Computed values

r2SCAN+rVV10 run on Pr12Ni6Bi (Im-3) finished: bulk modulus = 48 GPa
r2SCANh run on LaBi15O24 (P1) finished: calculated electronic band gap = 3.45 eV
PBEsol run on Ti2ZnB2 (Cmmm) finished: bulk modulus = 181 GPa
HSE06 run on CaZrV2O8 (I-4m2) finished: calculated direct band gap = 3.98 eV
r2SCAN run on Pr2MgGe2 (P4/mbm) (remark: 4f moments left out) finished: magnetization M = 0.00 μB/atom
r2SCAN run on CaLaNi17 (R3m) finished: shear modulus μ = 81 GPa, Young's modulus of elasticity = 206 GPa
r2SCAN run on CdZn2O3 (Cmc21), (010) face finished: ionization potential (IP) = 5.77 eV
r2SCAN run on Rh2Pd3 (R-3m) finished: shear modulus μ = 77 GPa, Young's modulus of elasticity = 206 GPa